Simulation summary

| compound | case | method | remark | result |
|---|---|---|---|---|
| adsorbed BF$_{3}$ on fluorinated monoclinic-phase HfO$_{2}$(001) with a bridging F density of 7.6 nm⁻² | undissociated, 0.95 molecules/nm² | HSE06-D3//r2SCAN+rVV10 | not checked against measurements; one of several forms of this termination; the surface is metastable, as it has a lower form | adsorption energy (negative if bound) -1.32 eV |
| CoCp(CO)2 adsorbed on bare rutile SnO2(110) | undissociated, 0.78 molecules/nm² | HSE06-D3//r2SCAN+rVV10 | not checked against measurements; depends on the slab's thickness | adsorption energy (negative if bound) -1.72 eV |
| acetylacetone (enol) adsorbed on β-Si3N4(0001) with 6.0 OH and 6.0 NH per nm² | undissociated, 0.67 molecules/nm² | ωB97M-V//r2SCAN+rVV10 | not checked against measurements; the surface is metastable, as it has a lower form | adsorption energy (negative if bound) -0.81 eV |
| MeSO3H adsorbed on amorphous Al2O3 with 7.2 OH per nm² | undissociated, 0.90 molecules/nm² | HSE06-D3//r2SCAN+rVV10 | not checked against measurements; one small patch, and a learned potential made the glass; the surface is metastable, as it has a lower form; at best metastable, as a reacted form is lower in r2SCAN+rVV10 | adsorption energy (negative if bound) -1.45 eV |
| Zr(NMe2)4 adsorbed on hydroxylated hexagonal La2O3(0001), with 10.0 OH per nm² | undissociated, 0.83 molecules/nm² | ωB97M-V//r2SCAN+rVV10 | not checked against measurements; one of several forms of this termination; the surface is metastable, as it has a lower form | adsorption energy (negative if bound) -2.21 eV |
| EtSH adsorbed on Si(111), with one CH3 on each top Si atom | undissociated, 0.87 molecules/nm² | rev-vdW-DF2//r2SCAN+rVV10 | not checked against measurements | adsorption energy (negative if bound) -0.24 eV |
| WCl$_{5}$ on H-terminated Si$_{0.5}$Ge$_{0.5}$(100)-(2×1), with one H per dimer atom | undissociated, 0.82 molecules/nm² | ωB97M-V//r2SCAN+rVV10 | not checked against measurements; one random arrangement of the alloy | adsorption energy (negative if bound) -0.94 eV |
| adsorbed CH$_{3}$CHO on the Si-terminated (011) facet of IrSi (axes chosen so that b < a < c) | - | optB88-vdW//rev-vdW-DF2 | the same calculation in rev-vdW-DF2 missed its lab check | adsorption energy (negative if bound) -1.64 eV; formation energy (against CH4(g), H2O(g) and H2(g)) 0.85 eV |
| pyridine adsorbed on bare TiN(100) | undissociated, 0.86 molecules/nm² | vdW-DF2 | the same calculation in r2SCAN+rVV10 missed its lab check | adsorption energy (negative if bound) -0.48 eV |
| SiF$_{3}$CH$_{3}$(ads) on hex. MoSi$_{2}$(10-11) (Si-term.) | - | r2SCAN+rVV10//rev-vdW-DF2 | the same calculation in rev-vdW-DF2 missed its lab check | adsorption energy (negative if bound) -0.34 eV; formation energy (against CH4(g), SiH4(g), HF(g) and H2(g)) -4.46 eV |
| dicobalt hexacarbonyl tert-butylacetylene adsorbed on a free monolayer of h-BN | undissociated, 0.74 molecules/nm² | rev-vdW-DF2//r2SCAN+rVV10 | not checked against measurements | adsorption energy (negative if bound) -0.68 eV |
| SiH$_{4}$ on the chlorinated rutile TiO$_{2}$(110) surface carrying 2.6 terminal and 2.6 bridging Cl atoms per nm² | undissociated, 0.87 molecules/nm² | r2SCAN+rVV10 | not checked against measurements; depends on the slab's thickness; at best metastable, as a reacted form is lower in r2SCAN+rVV10 | adsorption energy (negative if bound) -0.56 eV |
| benzaldehyde adsorbed on dried amorphous SiO2, with strained, exposed Si and 1.4 free OH per nm² | undissociated, 0.69 molecules/nm² | ωB97M-V//r2SCAN+rVV10 | the same calculation in r2SCAN+rVV10 missed its lab check; one small patch, and a learned potential made the glass; the surface is metastable, as it has a lower form; at best metastable, as a reacted form is lower in r2SCAN+rVV10 | adsorption energy (negative if bound) -1.44 eV |
| SnF$_{4}$ on clean Cu(111) | undissociated, 1.14 molecules/nm² | r2SCAN+rVV10 | this method missed its lab check; partly dissociated, with a bond stretched by over 18% | adsorption energy (negative if bound) -2.66 eV |
| RuO$_{4}$/OH:4H-SiC(0001), with each top-layer Si bonded to a single OH | undissociated, 1.02 molecules/nm² | RPBE-D3//r2SCAN+rVV10 | not checked against measurements; the gap nearly closes, so it's sensitive to the cell and method; an idealized termination | adsorption energy (negative if bound) -0.34 eV |
| SiH$_{3}$Cl adsorbed on the (131) surface of C54-phase TiSi$_{2}$ with mixed Si/Ti termination (lattice parameters a < b < c) | - | r2SCAN+rVV10//rev-vdW-DF2 | the same calculation in rev-vdW-DF2 missed its lab check; some starts fell apart, so it may be short-lived | adsorption energy (negative if bound) -1.61 eV; formation energy (against SiH4(g), HCl(g) and H2(g)) -2.40 eV |